Calculated properties

Task: estimate the PBE result for Nb3Au2 [I4/mmm].
Answer: E_f -0.17 eV/atom

Q: What does PBE0 give for KHCO3 [P1]?
A: The E_f is -1.57 eV/atom.

Task: estimate the r²SCAN result for Ti3Mn2Sn3 [Cmcm].
Answer: E_f -0.21 eV/atom

Task: estimate the HSE06 result for AgCd3SeI5 [Cm].
Answer: E_f -0.67 eV/atom

Task: estimate the r²SCAN result for Zr5InPb3 [P63/mcm].
Answer: E_f -0.41 eV/atom

Task: estimate the r²SCAN result for LuSbTe [P4/nmm].
Answer: E_f -1.10 eV/atom

Q: What does r²SCAN+U give for LiFe5O8 [R3m]?
A: The E_f is -1.76 eV/atom.

Task: estimate the r²SCAN result for MgCdSiS4 [I-4].
Answer: E_f -1.00 eV/atom